clean molybdenum (110) surface, reaction [C6H12BO2]* + MoCl5 → Cl* + [C6H12BO2]MoCl4* at a full inhibitor layer of pinacolborane (bound by HBpin → BC6H12O2* + ½ H2; 2.6 per nm²), supercell area 1.54 nm², p_gas = 10 Pa
functional: transition-state theory on optB88-vdW//r2SCAN+rVV10
remark: not checked against measurements; each molecule is taken to wait as the bound ion; from a constrained structure, not a true saddle; the top is only an upper limit; the top may be a constrained point on the way into the layer; with estimated vibrations
log10 of the reverse rate constant in s⁻¹ (400 °C): -0.6
log10 of the reaction probability per collision (400 °C): -0.7

bare Cu(111), reaction HfCl4 → HfCl3* + Cl* at a full inhibitor layer of pyridine (bound by pyridine → C5H4N* + ½ H2; 4.7 per nm²), less one molecule per cell,, 1.48 nm² cell, gas at 10 Pa
functional: transition-state theory on r2SCAN+rVV10
remark: not checked against measurements; from a constrained structure, not a true saddle; the inhibitors move aside, over an unknown barrier; the top may be a constrained point on the way into the layer; with estimated vibrations
log10 of the reverse rate constant in s⁻¹ (250 °C): 11.1

clean (100) surface of TiN, reaction [C4H7O]* + HfCl4 → Cl* + [C4H7O]HfCl3* at a full inhibitor layer of butanal (bound by butanal → C4H7O* + ½ H2; 5.6 per nm²), less one molecule per cell,, supercell area 1.78 nm², p_gas = 10 Pa
functional: transition-state theory on r2SCAN+rVV10
remark: not checked against measurements; from a constrained structure, not a true saddle; in the adsorbed product the ligand only bridges to the surface; the rate leaves out the wait in a deeper state, so may be far too fast; the top may be a constrained point on the way into the layer; the top of the way in, as none of the reaction's own was located; with estimated vibrations
log10 of the reverse rate constant in s⁻¹ (250 °C): -4.3

amorphous HfO2 with 6.7 OH per nm², reaction O-H* + Y(MeCp)3 → O-Y(MeCp)2* + MeCpH (Y(MeCp)3 = tris(methylcyclopentadienyl)yttrium), 1.19 nm² cell, gas at 10 Pa
functional: transition-state theory on HSE06-D3(BJ)//r2SCAN+rVV10
remark: r2SCAN+rVV10 missed its lab check on sticking probabilities; a lower path may exist; one patch of a glass that a learned potential made
log10 of the reverse rate constant in s⁻¹ (250 °C): 9.6
log10 of the reaction probability per collision (250 °C): 0.0

clean platinum (111) surface, reaction Hf(NMe2)4 → C8H23HfN4* + H* (by C-H scission; Hf(NMe2)4 = tetrakis(dimethylamido)hafnium) at a full inhibitor layer of butanal (bound by butanal → C4H7O* + ½ H2; 5.4 per nm²), less one molecule per cell,, supercell area 1.67 nm², p_gas = 10 Pa
functional: transition-state theory on optB88-vdW//r2SCAN+rVV10
remark: not checked against measurements; a product has no bond to the surface, and might desorb; the reference layer relaxed to a lower form; with estimated vibrations
log10 of the reverse rate constant in s⁻¹ (250 °C): 7.1

bare Co(0001), reaction Mo(PhEt)2 → C16H19Mo* + H* (by C-H scission; Mo(PhEt)2 = bis(ethylbenzene)molybdenum), 1.47 nm² cell, gas at 10 Pa
functional: transition-state theory on r2SCAN+rVV10
remark: this method missed its lab check on sticking probabilities; a higher saddle may lie on the way; a lower path may exist; with estimated vibrations
log10 of the reverse rate constant in s⁻¹ (250 °C): 3.9

bare amorphous Al2O3 surface, reaction [C6H5N]H* + Ru(EtCp)2 → [C6H5N]Ru(EtCp)* + EtCpH (Ru(EtCp)2 = bis(ethylcyclopentadienyl)ruthenium) at a full inhibitor layer of aniline (bound by aniline → C6H6N* + H*; 2.7 per nm²), less one molecule per cell,, supercell area 1.11 nm², p_gas = 10 Pa
functional: transition-state theory on optB88-vdW//r2SCAN+rVV10
remark: not checked against measurements; one patch of a glass that a learned potential made; with estimated vibrations
log10 of the reverse rate constant in s⁻¹ (250 °C): 0.3
Arrhenius activation energy of desorption of the gaseous product (250 °C): 0.83 eV
log10 of the rate constant of desorption of the gaseous product in s⁻¹ (250 °C): 9.9
log10 of the reaction probability per collision (250 °C): -24.8

clean tungsten (110) surface, reaction Hf(NMe2)4 → C8H23HfN4* + H* (by C-H scission; Hf(NMe2)4 = tetrakis(dimethylamido)hafnium) at a full inhibitor layer of tris(dimethylamino)(methyl)silane (bound by SiMe(NMe2)3 → SiC5H15N2* + C2H6N*; 1.3 per nm²), supercell area 1.48 nm², p_gas = 10 Pa
functional: transition-state theory on r2SCAN+rVV10
remark: not checked against measurements; a product has no bond to the surface, and might desorb; an unconfirmed saddle; the inhibitors move aside, over an unknown barrier; with estimated vibrations
log10 of the reverse rate constant in s⁻¹ (250 °C): 4.7

hydroxylated m-ZrO2(-111) with 4.5 bridging OH/nm², reaction O-H* + Mo(cht)(CO)3 → O-Mo(CO)3(cht·H)* (Mo(cht)(CO)3 = tricarbonyl(cycloheptatriene)molybdenum), supercell area 1.33 nm², p_gas = 10 Pa
functional: transition-state theory on r2SCAN+rVV10
remark: this method missed its lab check on sticking probabilities; a lower, reacted state exists
log10 of the reverse rate constant in s⁻¹ (250 °C): 10.8

clean c-TaN(100), distorted, reaction Hf(NMe2)4 → C8H23HfN4* + H* (by C-H scission, on the surface's metal atoms; Hf(NMe2)4 = tetrakis(dimethylamido)hafnium) at a full inhibitor layer of ethanol (bound by EtOH → C2H5O* + ½ H2; 7.8 per nm²), less one molecule per cell,, supercell area 1.54 nm², p_gas = 10 Pa
functional: transition-state theory on rev-vdW-DF2//r2SCAN+rVV10
remark: not checked against measurements; a product has no bond to the surface, and might desorb; its electronic state is in doubt; the ideal slab's distortion is peculiar to this cell; with estimated vibrations
log10 of the reverse rate constant in s⁻¹ (250 °C): 1.5

wurtzite CoO(0001) with 5.7 bridging OH per nm² (a model of cobalt's native oxide), reaction C3H9OSi* + H2O → C3H10OSi + OH* at a full inhibitor layer of (dimethylamino)trimethylsilane (bound by SiMe3(NMe2) + H* → SiC3H9* + C2H7N; 2.8 per nm²), 1.40 nm² cell, gas at 10 Pa
functional: transition-state theory on r2SCAN+rVV10
remark: this method missed its lab check on layers' densities and losses; a higher saddle may lie on the way; the saddle may be that of another motion; the top comes before the co-reactant splits
log10 of the reverse rate constant in s⁻¹ (250 °C): 8.1
log10 of the reaction probability per collision (250 °C): -6.9

amorphous InGaZnO4 surface bearing 6.9 OH groups per nm², reaction O-H* + Ru(EtCp)2 → O-Ru(EtCp)* + EtCpH (Ru(EtCp)2 = bis(ethylcyclopentadienyl)ruthenium) at a full inhibitor layer of aniline (bound by aniline + OH* → C6H6N* + H2O; 4.3 per nm²), less one molecule per cell,, supercell area 1.16 nm², p_gas = 10 Pa
functional: transition-state theory on rev-vdW-DF2//r2SCAN+rVV10
remark: not checked against measurements; a spectator ligand has slipped on or left its metal; an upper limit; from a constrained structure, not a true saddle; one patch of a glass that a learned potential made; the slab has a lower form; with estimated vibrations
log10 of the reverse rate constant in s⁻¹ (250 °C): 11.9
log10 of the reaction probability per collision (250 °C): -31.9

clean ruthenium (0001) surface, reaction Ir(acac)3 → C15H20IrO6* + H* (by C-H scission; Ir(acac)3 = tris(acetylacetonato)iridium), supercell area 1.57 nm², p_gas = 10 Pa
functional: transition-state theory on optB88-vdW//r2SCAN+rVV10
remark: r2SCAN+rVV10 missed its lab check on sticking probabilities
log10 of the reverse rate constant in s⁻¹ (250 °C): 5.5
log10 of the reaction probability per collision (250 °C): 0.0

β-Si3N4(0001) with 6.0 OH and 6.0 NH per nm², carrying the product of O-H* + Mo(PhEt)2 → O-Mo(PhEt)(PhEt·H)*, reaction Mo(PhEt)(PhEt·H)* + H2 → MoH(PhEt)(PhEt·H)* + H* (with that H on an atom that held the fragment), supercell area 1.50 nm², p_gas = 10 Pa
functional: transition-state theory on r2SCAN+rVV10
remark: not checked against measurements; a lower path may exist; a product has no bond to the surface, and might desorb; other bonds change too; the reference surface relaxed to a lower form; the slab has a lower form; the surface rearranged as it relaxed
log10 of the reverse rate constant in s⁻¹ (250 °C): 0.2

amorphous TiO2 surface bearing 4.1 OH groups per nm², reaction Mo(C6H6)2 → Mo(C6H6)* + C6H6, supercell area 1.46 nm², p_gas = 10 Pa
functional: transition-state theory on rev-vdW-DF2//r2SCAN+rVV10
remark: this method missed its lab check on sticking probabilities; a lower path may exist; a spin crossing wasn't calculated; its electronic state is in doubt; one patch of a glass that a learned potential made; the saddle covers only part of the step; the saddle may be that of another motion
log10 of the reverse rate constant in s⁻¹ (250 °C): 9.9

bare WC(0001), ending in W, reaction Ru(tmm)(CO)3 → C7H5O3Ru* + H* (by C-H scission; Ru(tmm)(CO)3 = tricarbonyl(trimethylenemethane)ruthenium), 0.88 nm² cell, gas at 10 Pa
functional: transition-state theory on rev-vdW-DF2//r2SCAN+rVV10
remark: this method missed its lab check on sticking probabilities; with estimated vibrations
log10 of the reverse rate constant in s⁻¹ (250 °C): 3.6
log10 of the reaction probability per collision (250 °C): 0.0

Si(100)-(2×1), with one H on each dimer atom, carrying the product of Si-H* + Ru(EtCp)(dmpd) → Si-Ru(EtCp)* + Hdmpd, reaction Ru(EtCp)* + H2 → RuH* + EtCpH, supercell area 1.18 nm², p_gas = 10 Pa
functional: transition-state theory on optB88-vdW//r2SCAN+rVV10
remark: not checked against measurements; other bonds change too; the reference surface relaxed to a lower form; the saddle may be that of another motion
log10 of the reverse rate constant in s⁻¹ (250 °C): 4.6

hydroxylated (0001) face of hexagonal La2O3 at an areal OH density of 10.0 nm⁻², reaction MoCl5 → MoCl4* + Cl* at a full inhibitor layer of aniline (bound by aniline + OH* → C6H6N* + H2O; 3.3 per nm²), less one molecule per cell,, supercell area 1.20 nm², p_gas = 10 Pa
functional: transition-state theory on optB88-vdW//r2SCAN+rVV10
remark: not checked against measurements; a product has no bond to the surface, and might desorb; a surface atom is drawn up, over an unknown barrier; from a constrained structure, not a true saddle; other bonds change too; the slab has a lower form; the surface has many forms, and lower ones may exist; with estimated vibrations
log10 of the reverse rate constant in s⁻¹ (400 °C): 6.8

Mo native oxide, modeled as a-MoO3 with 4.1 OH/nm², reaction RuCp2 → C10H9Ru* + H* (by C-H scission, and then H2O leaves to the gas, taking the surface's OH with it; RuCp2 = bis(cyclopentadienyl)ruthenium), supercell area 1.46 nm², p_gas = 10 Pa
functional: transition-state theory on rev-vdW-DF2//r2SCAN+rVV10
remark: this method missed its lab check on sticking probabilities; a lower path may exist; a spin crossing wasn't calculated; a structure isn't fully relaxed; from a constrained structure, not a true saddle; its electronic state is in doubt; one patch of a glass that a learned potential made; the path was followed in a higher electronic state; with estimated vibrations
log10 of the reverse rate constant in s⁻¹ (250 °C): -0.2
log10 of the reaction probability per collision (250 °C): -10.7

Si0.5Ge0.5(100), with OH on each dimer's Si and H on its Ge, on alternate sides of the row, reaction O-H* + MoF6 → O-MoF5* + HF, 1.22 nm² cell, gas at 10 Pa
functional: transition-state theory on HSE06-D3(BJ)//r2SCAN+rVV10
remark: r2SCAN+rVV10 missed its lab check on sticking probabilities; its electronic state is in doubt; one random arrangement of the alloy
log10 of the reverse rate constant in s⁻¹ (250 °C): 4.8

Cu2O(100) with 5.6 bridging OH per nm² (a model of copper's native oxide), carrying the product of O-H* + RuCpEt(CO)2 → O-RuEt(CO)2* + CpH, reaction RuEt(CO)2* + H2 → RuH(CO)2* + C2H6, supercell area 1.43 nm², p_gas = 10 Pa
functional: transition-state theory on optB88-vdW//r2SCAN+rVV10
remark: not checked against measurements; a higher saddle may lie on the way; its electronic state is in doubt; the path was followed in a higher electronic state; the precursor's own reaction is doubtful
log10 of the reverse rate constant in s⁻¹ (250 °C): 4.0